single N-for-O substitution in a low-density model of amorphous InGaZnO4 at 5.53 g/cm³, charge +1, as N bonded to an O, with O bonded to Zn at 1.95 Å, Zn at 1.99 Å, and N bonded to Zn at 2.01 Å, In at 2.09 Å, In at 2.14 Å; r2SCAN meta-GGA (remark: a learned potential made the glass; the holes would rather be in the valence band); O–N bond length: 1.568 Å; highest local vibrational mode frequency of the defect (harmonic, frozen host): 725 cm⁻¹; Bader charge on that O atom: -0.87 e; Bader charge on that N atom: -0.87 e
substitutional nitrogen impurity (N_O) in an amorphous oxide of Ga and Zn in the atomic ratio 2:1, charge +1, as N bonded to an O, with O bonded to Ga at 1.91 Å, Ga at 2.08 Å, and N bonded to Ga at 1.87 Å, Ga at 1.98 Å, Zn at 2.00 Å; r2SCAN meta-GGA (remark: a learned potential made the glass); O–N bond length: 1.488 Å; highest local vibrational mode frequency of the defect (harmonic, frozen host): 902 cm⁻¹; Bader charge on that O atom: -0.93 e; Bader charge on that N atom: -0.92 e
nitrogen incorporated in place of oxygen in an amorphous oxide of In, Ga and Zn in the atomic ratio 1:1:2, charge +1, as N bonded to an O, with O bonded to Ga at 1.96 Å, Zn at 2.28 Å, In at 2.35 Å, and N bonded to Zn at 1.91 Å, Ga at 1.96 Å, In at 2.15 Å; r2SCAN meta-GGA (remark: a learned potential made the glass; the holes would rather be in the valence band); O–N bond length: 1.539 Å; highest local vibrational mode frequency of the defect (harmonic, frozen host): 757 cm⁻¹; Bader charge on that O atom: -0.88 e; Bader charge on that N atom: -0.91 e
nitrogen incorporated in place of oxygen in an amorphous oxide of In, Ga and Zn in the atomic ratio 1:2:1, charge +1, as N bonded to an O, with O bonded to Ga at 1.92 Å, In at 2.23 Å, Zn at 2.37 Å, and N bonded to Zn at 1.90 Å, Zn at 1.93 Å, Zn at 2.01 Å; r2SCAN meta-GGA (remark: a learned potential made the glass); O–N bond length: 1.582 Å; highest local vibrational mode frequency of the defect (harmonic, frozen host): 690 cm⁻¹; Bader charge on that O atom: -0.94 e; Bader charge on that N atom: -0.87 e
N on O's site in amorphous In-Ga-Zn oxide (In:Ga:Zn = 1:1:4), charge +1, as N bonded to an O, with O bonded to In at 2.13 Å, In at 2.34 Å, and N bonded to Zn at 1.89 Å, Zn at 1.98 Å, Zn at 1.98 Å; r2SCAN meta-GGA (remark: a learned potential made the glass); O–N bond length: 1.546 Å; highest local vibrational mode frequency of the defect (harmonic, frozen host): 700 cm⁻¹; Bader charge on that O atom: -0.87 e; Bader charge on that N atom: -0.85 e
substitutional nitrogen impurity (N_O) in an amorphous oxide of In and Ga in the atomic ratio 2:1, charge +1, as N bonded to an O, with O bonded to Ga at 2.00 Å, In at 2.18 Å, and N bonded to Ga at 1.91 Å, Ga at 1.98 Å, In at 2.13 Å; r2SCAN meta-GGA (remark: a learned potential made the glass); O–N bond length: 1.526 Å; highest local vibrational mode frequency of the defect (harmonic, frozen host): 840 cm⁻¹; Bader charge on that O atom: -0.86 e; Bader charge on that N atom: -0.96 e
N on O's site in amorphous In-Zn oxide (In:Zn = 1:3), charge +1, as N bonded to an O, with O bonded to Zn at 1.99 Å, In at 2.21 Å, In at 2.27 Å, and N bonded to Zn at 2.01 Å, In at 2.20 Å, In at 2.23 Å; r2SCAN meta-GGA (remark: a learned potential made the glass); O–N bond length: 1.525 Å; highest local vibrational mode frequency of the defect (harmonic, frozen host): 757 cm⁻¹; Bader charge on that O atom: -0.92 e; Bader charge on that N atom: -0.83 e
nitrogen incorporated in place of oxygen in an amorphous oxide of In, Ga and Zn in the atomic ratio 3:1:1, charge +1, as N bonded to an O, with O bonded to Zn at 1.98 Å, In at 2.11 Å, and N bonded to Zn at 1.98 Å, In at 2.14 Å, In at 2.20 Å; r2SCAN meta-GGA (remark: a learned potential made the glass); O–N bond length: 1.499 Å; highest local vibrational mode frequency of the defect (harmonic, frozen host): 825 cm⁻¹; Bader charge on that O atom: -0.87 e; Bader charge on that N atom: -0.87 e
substitutional N at the O site in amorphous In2O3, charge +1, as N bonded to an O, with O bonded to In at 2.23 Å, In at 2.24 Å, and N bonded to In at 2.10 Å, In at 2.18 Å, In at 2.29 Å; r2SCAN meta-GGA (remark: a learned potential made the glass); O–N bond length: 1.487 Å; highest local vibrational mode frequency of the defect (harmonic, frozen host): 820 cm⁻¹; Bader charge on that O atom: -0.88 e; Bader charge on that N atom: -0.83 e
nitrogen incorporated in place of oxygen in an amorphous oxide of In, Ga and Zn in the atomic ratio 2:3:1, charge +1, as N bonded to an O, with O bonded to Ga at 2.01 Å, In at 2.12 Å, In at 2.37 Å, and N bonded to Ga at 1.95 Å, Zn at 1.98 Å, In at 2.18 Å; r2SCAN meta-GGA (remark: a learned potential made the glass); O–N bond length: 1.574 Å; highest local vibrational mode frequency of the defect (harmonic, frozen host): 731 cm⁻¹; Bader charge on that O atom: -0.95 e; Bader charge on that N atom: -0.91 e
nitrogen incorporated in place of oxygen in an amorphous oxide of In, Ga and Zn in the atomic ratio 4:2:3, charge +1, as N bonded to an O, with O bonded to Zn at 1.93 Å, Zn at 2.12 Å, and N bonded to Zn at 1.92 Å, In at 2.09 Å, In at 2.29 Å; r2SCAN meta-GGA (remark: a learned potential made the glass); O–N bond length: 1.538 Å; highest local vibrational mode frequency of the defect (harmonic, frozen host): 752 cm⁻¹; Bader charge on that O atom: -0.86 e; Bader charge on that N atom: -0.90 e
nitrogen incorporated in place of oxygen in an amorphous oxide of In, Ga and Zn in the atomic ratio 1:4:1, charge +1, as N bonded to an O, with O bonded to Ga at 2.05 Å, Ga at 2.20 Å, In at 2.25 Å, and N bonded to Zn at 1.95 Å, Zn at 1.96 Å, In at 2.14 Å; r2SCAN meta-GGA (remark: a learned potential made the glass); O–N bond length: 1.540 Å; highest local vibrational mode frequency of the defect (harmonic, frozen host): 751 cm⁻¹; Bader charge on that O atom: -0.93 e; Bader charge on that N atom: -0.89 e